DFT results

At the PBEsol level, Al2PAs (space group P-4m2) (-1% uniaxial strain along [110]) shows a lowest Γ-point phonon frequency excluding acoustic modes (imaginary reported as negative) of 82.79 cm^-1.
At the PBE+U level, orthorhombic Eu2Ni5Cu5 (space group Pmmm) shows a V/N of 15 Å³ per atom.
At the GFN1-xTB (tight binding) level, a 2D sheet of Mo3S5Te (+1% in-plane biaxial strain) shows a calculated VBM–CBM gap of 1.1 eV.
At the PBEsol level, rhombohedral LaInO3 (space group R-3c) (+1% uniaxial strain parallel to [0001]) shows a lattice constant a of 5.869 Å, a c lattice constant of 14.08 Å, a mass per unit volume of 7.157 g cm⁻³, an average nearest-neighbor distance of 2.185 Å, a shortest O–neighbor distance in the first coordination shell of 2.152 Å and a longest O–neighbour distance in the first coordination sphere of 2.316 Å.